{"compound": "Rh6Sn5B2", "space_group": "P-62m", "method": "r2SCAN meta-GGA", "mean atoms-in-molecules (AIM) basin volume for Rh [Å^3]": 17.1, "mean atoms-in-molecules (AIM) basin volume for Sn [Å^3]": 18.8, "mean atoms-in-molecules (AIM) basin volume for B [Å^3]": 6.9}
{"compound": "LiPuCl5", "space_group": "C2/c", "method": "r²SCAN+U", "mean atoms-in-molecules (AIM) basin volume for Li [Å^3]": 3.8, "mean atoms-in-molecules (AIM) basin volume for Pu [Å^3]": 18.2, "mean atoms-in-molecules (AIM) basin volume for Cl [Å^3]": 35.5}
{"compound": "PaPuMoO6", "space_group": "P-31c", "method": "r²SCAN+U", "mean atoms-in-molecules (AIM) basin volume for Pa [Å^3]": 15.8, "mean atoms-in-molecules (AIM) basin volume for Pu [Å^3]": 16.9, "mean atoms-in-molecules (AIM) basin volume for Mo [Å^3]": 12.3, "mean atoms-in-molecules (AIM) basin volume for O [Å^3]": 14.0}
{"compound": "Co3CuAl4", "space_group": "P4/mmm", "method": "r2SCAN meta-GGA", "mean atoms-in-molecules (AIM) basin volume for Co [Å^3]": 18.3, "mean atoms-in-molecules (AIM) basin volume for Cu [Å^3]": 17.0, "mean atoms-in-molecules (AIM) basin volume for Al [Å^3]": 5.6}